Relaxed structures from a DFT study of the aqueous cleavage of the Si-O bond of Si(OH)3-OGe(OH)3 (a cluster model of SiGe's oxide) by F⁻ with NH4⁺; 3 further explicit waters, its parts already together

They can include metastable forms and fragments. Learned potentials proposed many of the starting structures.

The reactants' complex (1 F, 1 Ge, 16 H, 1 N, 10 O and 1 Si atoms, singlet), relaxed in B3LYP-D4 in a continuum of water:
30
pbc="F F F"
O 3.539 -0.551 2.256
Ge 2.185 -0.695 1.124
O 2.145 0.583 -0.102
O 2.279 -2.269 0.326
O 0.765 -0.606 2.173
Si -0.814 -0.182 2.124
O -1.559 -0.624 3.513
O -1.543 -0.92 0.853
O -0.997 1.429 2.076
F 0.619 2.535 0.454
N -0.916 2.019 -1.683
O 0.862 -0.128 -2.41
O -3.217 0.684 -0.647
O -0.123 -2.224 -1.015
H 4.403 -0.561 1.813
H 1.583 1.387 0.159
H 1.456 -2.424 -0.2
H -1.748 -1.563 3.656
H -1.02 -1.434 0.18
H -0.376 1.928 1.459
H -1.812 1.59 -1.363
H 1.445 -0.24 -3.176
H -0.359 1.301 -2.183
H -0.351 2.33 -0.85
H -1.108 2.81 -2.303
H 1.448 0.123 -1.652
H -2.695 0.047 -0.105
H -3.693 0.137 -1.29
H -0.554 -2.938 -1.509
H 0.157 -1.544 -1.679

The products' complex (1 F, 1 Ge, 16 H, 1 N, 10 O and 1 Si atoms, singlet), relaxed in B3LYP-D4 in a continuum of water:
30
pbc="F F F"
O 1.314 -2.093 0.132
Ge 1.407 -0.934 1.484
O 2.961 -0.105 1.358
O 1.259 -1.736 3.06
O 0.028 0.187 1.459
Si -0.347 0.272 -2.085
O 0.088 1.29 -0.941
O -1.878 -0.29 -1.91
O 0.733 -0.943 -2.31
F -0.39 0.98 -3.542
N -1.277 3.414 -0.184
O -0.996 -3.47 0.247
O 2.672 1.785 -0.539
O -2.289 -1.089 0.693
H 0.495 -2.663 0.194
H 2.93 0.594 0.643
H 1.884 -2.473 3.161
H 0.03 0.684 0.582
H -2.135 -0.567 -0.998
H 1.034 -1.392 -1.483
H -0.724 2.544 -0.521
H -0.629 4.143 0.136
H -1.847 3.79 -0.948
H -1.894 3.156 0.594
H -1.056 -4.067 1.008
H -1.583 -2.708 0.468
H 3.148 1.584 -1.359
H 1.706 1.624 -0.751
H -3.091 -0.909 1.206
H -1.552 -0.611 1.145

An intermediate (1 F, 1 Ge, 16 H, 1 N, 10 O and 1 Si atoms, singlet), relaxed in B3LYP-D4 in a continuum of water:
30
pbc="F F F"
O -2.383 0.862 0.815
Ge -1.574 0.391 -0.697
O -2.249 -1.14 -1.286
O -1.848 1.731 -1.832
O 0.135 0.179 -0.367
Si 1.635 0.685 -1.08
O 0.847 1.641 -2.226
O 1.995 -0.925 -1.441
O 2.083 1.344 0.41
F 3.176 1.17 -1.743
N 0.077 1.712 2.305
O -2.243 -1.25 2.496
O -0.07 -2.689 -1.832
O 0.342 -1.606 1.677
H -2.449 0.082 1.433
H -1.501 -1.751 -1.529
H -0.957 1.942 -2.199
H 1.438 2.106 -2.835
H 2.847 -1.054 -1.881
H 2.956 1.762 0.425
H 0.336 -0.978 0.91
H -0.834 1.546 1.838
H 0.195 1.023 3.055
H 0.095 2.654 2.71
H -2.783 -2.007 2.222
H 0.855 1.603 1.605
H -0.011 -3.005 -2.745
H 0.693 -2.068 -1.722
H -1.315 -1.483 2.232
H 0.511 -2.475 1.284
